Computed values

[PET-OMAD-S (machine-learned potential)] TaW3 [Immm]: B0 = 264 GPa